compound  space group  case  functional  remark  result
Ga2O3 in the amorphous state  -  Ga atom (bonded to 4 O; 3.36 Å from the defect) at an O vacancy holding one H (charge +1; as H on metal; the missing O was bonded to 3 Ga; nearest metals Ga at 1.9 Å, Ga at 1.9 Å, Ga at 2.2 Å, Ga at 3.2 Å and Ga at 3.4 Å)  LAK on r2SCAN geometries  such values missed their lab check; a learned potential made the glass  ⁷¹Ga quadrupolar coupling constant C_Q 21.0 MHz
5-layer stack of BN in Ab Bc Ca Ac Ba stacking  -  stacking listed bottom to top, anions in uppercase  rev-vdW-DF2  not checked against measurements; this method probably binds layers somewhat too strongly  layer-layer binding energy per vdW interface 21.24 meV Å⁻²
Hf(NH)F* → Hf(NH)* + F* on Hf/N-terminated HfN(100)  -  -  harmonic transition-state theory on rev-vdW-DF2  this method missed its lab check on barriers  log10 k_fwd (s⁻¹) at 200 °C -2.2; log10 k_fwd (s⁻¹) at 300 °C 0.4; log10 k_fwd (s⁻¹) at 400 °C 2.3; log10 of the reverse reaction rate per site in s⁻¹ at unit coverages and 300 °C 6.7
bare Co(0001) surface  -  C atom (in CO; bonded to O, and to 3 Co of the surface) of reacted COS (split into CO (on Co) and S (on Co)), 1.19 nm⁻² coverage  r2SCAN ΔSCF on r2SCAN+rVV10 geometries  not checked against measurements; other products may be lower  C 1s BE shift (adsorbate-free surface WF added, ref. C bound to O and S in COS gas) -5.16 eV; initial-state part of the C 1s shift (relative to C bonded to O and S in gaseous COS, after adding the adsorbate-free surface's work function) -1.02 eV; final-state (screening) part of the C 1s shift (relative to C bonded to O and S in gaseous COS, after adding the adsorbate-free surface's work function) -4.14 eV
single Cr atom adsorbed on Pt(100)  -  -  transition-state theory on RPBE with r2SCAN+rVV10's prefactor  the same calculation in r2SCAN+rVV10 missed its lab check on barriers; the prefactor is assumed, and may be tenfold off  exchange rate per path with a surface atom at 25 °C 1.3e+06 s⁻¹; exchange rate per path with a surface atom at 100 °C 2.6e+07 s⁻¹; exchange rate per path with a surface atom at 250 °C 8.1e+08 s⁻¹; exchange rate per path with a surface atom at 400 °C 5.4e+09 s⁻¹
HfO2(-111) (monoclinic, fluorinated, F coverage 18.3 nm⁻²)  -  I atom (bonded to Hf, and to Hf of the surface) of intact adsorbed HfI4, 0.76 nm⁻² coverage  HSE06 ΔSCF on r2SCAN+rVV10 geometries  its lab check passed, but had no case like this; the surface is metastable, as it has a lower form; at best metastable, as a reacted form is lower; a bond of the surface opens  I 3d5/2 binding energy (referenced to the vacuum level of the adsorbate-free surface, calibrated to one measured line) 625.52 eV
F at the coincidence interface of Cu(001) with TiN(001)  -  one solute atom per 0.83 nm², matched at 13:9 surface cells, rotated by 33.7°, TiN strained by 1.5% and 1.5%  r2SCAN  not checked against measurements; an idealized interface, with no sites tried inside the TiN  segregation energy at the most stable site, relative to a substitutional site in bulk Cu (negative = favorable segregation) -2.18 eV
gallium nitride (GaN)  -  Be_Ga–v_Ga complex, net spin moment: 2 μB for charge -2, 1 μB for charge -3  HISS  the pair isn't bound at some charges; such values missed their lab check  FWHM at 0 K of the luminescence from electron capture by a centre of charge -2 0.45 eV; luminescence band width at 0 K for capture of a hole by the defect with charge -3 0.43 eV
zinc oxide (ZnO)  -  Ag_Zn–Si_Zn complex, charge +1, atom: Ag with 4 O at 2.21 to 2.44 Å, part of the defect  HSE06 ΔSCF on r2SCAN geometries  such values missed their lab check, which had only other elements  Ag 3d binding energy minus that of silver substituting for zinc in charge state -1 1.02 eV
tungsten carbide (WC)  P-6m2, No. 187  vacancy-mediated Ca diffusion, on the W sublattice, in a pair with one W vacancy  RPBE on r2SCAN geometries  not checked against measurements; may not be converged with the cell's size  solute–vacancy binding energy (positive = attractive) 1.53 eV
Zn at the Σ5 (001) twist grain boundary in fcc Ir  -  substituting for Ir, 1.35 solute atoms per nm²  PBEsol + Landauer transport  the same calculation in r2SCAN missed its lab check on pure metals' clean boundaries; may not be converged  excess specific resistance relative to the clean boundary 0.082 fΩ m²; areal resistance 0.683 fΩ m²; electron reflection coefficient R (mean) 58.2 %; area-normalised Landauer conductance, G/A 0.8526 ×10¹⁵ S/m²
a Si vacancy near the interface of HfSiO4 on Si(001)  -  0.4 Å into the Si from interface 1, the upper (001) face of Si against HfSiO4, at a site bonded to 2 O + 2 Si, Fermi level at the VBM of Si, against Si  HISS  one site in one model; includes a wider rearrangement of the stack; not converged with the cell's size; not checked against measurements  E_f (q = 0) 2.50 eV; E_f (q = -1) 4.26 eV; E_f (q = -2) 5.49 eV
aluminum nitride (AlN)  -  C_N–Hf_Al complex, charge -1, spin 1/2, about Cs symmetry, nucleus: Al with 4 N at 1.85 to 1.91 Å, 5.29 Å from the atom with the most spin  HSE06  the isotropic part lacks core polarization  isotropic component of the aluminum-27 hyperfine interaction 32.4 MHz; axial part b of the aluminum-27 hyperfine interaction (A∥ = A_iso + 2b) 1.57 MHz
third intermediate (INT3) in the aqueous H3PO4 cleavage of the Si-N bond of SiF3-N(SiH3)2, a silicon nitride cluster model  -  2 further explicit waters, etchant at 1 mol/L, associative path; at this point: adduct  B3LYP-D4/C-PCM  -  Si–N distance to the leaving group 1.954 Å; new Si–O bond length 1.658 Å; angle subtended at the central atom by the added group and the leaving group 89 deg
the reaction CH2CF2* → CHCF2* + H* on Rh(100)  -  -  harmonic transition-state theory on optB88-vdW//rev-vdW-DF2  the same calculation in rev-vdW-DF2 missed its lab check on barriers  log10 k_fwd (s⁻¹) at 200 °C 7.8; log10 k_fwd (s⁻¹) at 300 °C 8.7; log10 k_fwd (s⁻¹) at 400 °C 9.3; log10 of the reverse reaction rate per site in s⁻¹ at unit coverages and 300 °C 8.1; log10 of the reactive sticking coefficient at 300 °C 0.0
ZrF4 (amorphous)  -  reaction Zr* + F* + SiI4(g) → ZrI* + SiFI3(g) at a top Zr atom (originally bonded to 6 F), simulation cell with a 1.39 nm² cross-section parallel to the surface  HSE06-D3(BJ)//r2SCAN+rVV10  not checked against measurements; one site of one small amorphous model  ΔE_uptake of the ligand -0.14 eV
layered hexagonal (held flat) AlN with Mg on 16.7% of the cation sites and Hf on 16.7% of the cation sites  -  clamped to the wurtzite phase's (0001) plane at -3% biaxial strain, one quasi-random Al32Mg8Hf8N48 cell  r2SCAN+rVV10  -  average volume per cation 20.08 Å3; lattice constant ratio (c/a) 1.500; average in-plane normal stress, (σ1 + σ2)/2, tension positive -45.2 GPa
hexagonal La2O3  P-3m1  Al on La's site next to Sr on La's site, charge 0, spin 1/2, about C1 symmetry, nucleus: La with 7 O at 2.36 to 2.78 Å, 2.71 Å from the atom with the most spin  DD-PBE0 on HSE06 geometries  a lower, rearranged state exists  net unpaired spin inside the atomic Voronoi polyhedron -0.005 electrons
tantalum silicide (TaSi2)  P6222, No. 180  free-standing wire, 0.87 nm across and running along [0001],, 27 atoms per unit cell, composition Ta9Si18  r2SCAN  partly reconstructed from the ideal cut; magnetic here, unlike the bulk, perhaps spuriously  g(EF), electronic density of states per atom at the Fermi level 0.318 states/(eV atom)
amorphous Ga-Zn oxide (Ga:Zn = 5:1)  -  H atom (of a hydroxyl; nearest O at 0.973 and 2.38 Å; its O has Ga at 1.89 Å (which has 4 O), Ga at 1.89 Å (3 O)) at an O vacancy holding two H (charge +2; as one H on metal and a hydroxyl; the missing O was bonded to 3 Ga; nearest metals Ga at 1.8 Å, Ga at 2.0 Å, Ga at 2.2 Å, Ga at 3.1 Å and Zn at 3.6 Å)  HSE06 on r2SCAN geometries  such values missed their lab check, which had only other elements; a learned potential made the glass  ²H quadrupolar coupling constant (C_Q) 0.275 MHz; EFG tensor asymmetry 0.10
ZnS  F-43m  in tension along [111], other stresses relaxed  r2SCAN  this method missed its lab check  tensile σ_ideal (first true-stress peak) 13.0 GPa; theoretical strength as a fraction of the modulus of elasticity E 0.103
monoclinic ZrO2  P21/c  Cl on O's site next to Sr on Zr's site, charge +3, at a 3-fold site of O, C1 symmetry, atom: the defect's Cl, with 4 O, 3 Zr and 1 Sr as neighbours  RPBE at r2SCAN's lattice  -  highest single-atom vibrational wavenumber in a 72-site cell with one k-point and all other atoms frozen 459 cm⁻¹
Sc2O3 in the amorphous state  -  one Kr atom  r2SCAN+rVV10  not checked against measurements; a learned potential made the glass  solution energy at the most stable site (relative to the free gas, negative if bound, median of 5 cells) 2.66 eV; ΔE_sol with ZPE (most stable site, relative to the free gas, < 0 if bound, median of 5 cells) 2.69 eV
hexagonal GeO2  -  P_Ge–Y_Ge complex, charge +1, spin 1/2, about C1 symmetry, nucleus: P with 4 O at 1.49 to 1.56 Å, part of the defect, 3.65 Å from the atom with the most spin  PBEsol on HSE06 geometries  a lower, rearranged state exists  net unpaired spin inside the atomic Voronoi polyhedron 0.000 electrons
vanadium aluminum carbide (V2AlC)  P63/mmc, No. 194  Be_i migration  RPBE on r2SCAN geometries  not checked against measurements  barrier to migration parallel to the (001) plane 0.93 eV; upper bound on the migration barrier for three-dimensional diffusion 3.31 eV; highest saddle-point energy along the Be diffusion path relative to bulk Be 2.76 eV
the aqueous cleavage of the Si-H bond of SiH(CH3)2-H (a cluster model of hydrogen-rich SiC or SiCO) by OH⁻  -  3 further explicit waters, etchant at 1 mol/L, associative path  ωB97M-V/SMD//B3LYP-D4  this method missed its lab check  gas-phase electronic energy component of the Gibbs free energy of activation at 25 °C -10.0 kJ/mol; continuum solvation component of the Gibbs free energy barrier at 25 °C 29.3 kJ/mol; ZPE part of the Gibbs barrier (25 °C) 5.1 kJ/mol; thermal enthalpy term in the activation free energy at 25 °C -2.2 kJ/mol; entropic component of the activation free energy (−TΔS, 25 °C) 53.4 kJ/mol
reaction Ni(dmap)2* + H* → Ni(dmap)* + Hdmap* on Ni/Si-terminated NiSi(010) (axes b < a < c)  -  Hdmap: 1-dimethylamino-2-propanol, dmap: 1-dimethylamino-2-propoxide  RPBE//rev-vdW-DF2  this method puts whole depositions too far uphill; may include a sideways shift of the top layer, which this method favours  surface reaction energy ΔE, each adsorbate in its own cell -0.86 eV
amorphous In-Ga-Zn-O (In:Ga:Zn = 5:1:6)  -  Zn atom (neighbours O at 1.90, 1.96, 1.98 and 1.98 Å; nearest metal In at 3.06 Å; 2.43 Å from the defect) at interstitial H (charge +1; as a hydroxyl; nearest metals Zn at 2.4 Å, Zn at 2.4 Å, In at 2.6 Å, Ga at 2.7 Å and In at 2.9 Å)  r2SCAN ΔSCF  not checked against measurements; a learned potential made the glass; without the cell's charged background, about 0.2 eV higher per unit of positive charge  Zn 2p BE shift vs. mean Zn BE of the defect-free film 0.29 eV
bare β-Si3N4(0001)  -  C atom (bonded to 3 H and N; one of 8 alike) of intact adsorbed Zr(NMe2)4, coverage 0.67 per nm²  r2SCAN ΔSCF on r2SCAN+rVV10 geometries  its lab check passed, but had no case like this; the surface is metastable, as it has a lower form; partly dissociated, with a bond stretched by over 18%  C 1s binding energy (referenced to the vacuum level of the adsorbate-free surface, calibrated to one measured line) 291.27 eV
antimony-doped CdTe (F-43m) with a dopant concentration of 4.5×10²⁰ atoms/cm³ (3.12% of the tellurium replaced)  -  periodic doping, neutral charge state, lattice vectors held at pristine r2SCAN+rVV10 values, SOC off  r2SCAN  not checked against measurements  unfolded spectral weight at the Fermi level 67 %; Sb character of the band at the Fermi surface 18 %; replaced-atom character of the undoped band at the Fermi surface 2.6 %
gaseous InBr3(py)  -  name: tribromo(pyridine)indium  binary-encounter-Bethe (BEB) theory on G0W0 levels//ωB97X-D3(BJ)  not checked against measurements  peak position of the electron-impact ionization cross section 68 eV
corundum (Al2O3)  -  Ca_Al–Cu_i complex, charge +1, spin 1/2, about C1 symmetry, nucleus: O with 1 Cu at 1.86 Å, 3 Al at 1.87 to 2.08 Å and 1 Ca at 2.31 Å, 1.86 Å from the atom with the most spin  PBEsol on HSE06 geometries  -  isotropic hyperfine parameter a for ¹⁷O -30.8 MHz; axial component of the ¹⁷O hyperfine tensor, (A∥ − A_iso)/2 -24.2 MHz; eQV_zz/h at the ¹⁷O nucleus -3.10 MHz; net unpaired spin inside the atomic Voronoi polyhedron 0.141 electrons